First-principles data

[r2SCAN+U] monoclinic barium manganese niobium oxide Ba₂MnNbO₆ in C2/c, no. 15, T = 300 K: phonon thermal conductivity along the a axis = 6.1 W/mK, κ_lat (b axis) = 5.1 W/mK, c-axis lattice thermal conductivity = 5.8 W/mK
[DFT-r2SCAN] monoclinic Mg₂Se₃O₈ in C2/c, no. 15, T = 300 K: phonon thermal conductivity along the a axis = 1.9 W/mK, κ_lat (b axis) = 1.4 W/mK, c-axis lattice thermal conductivity = 1.9 W/mK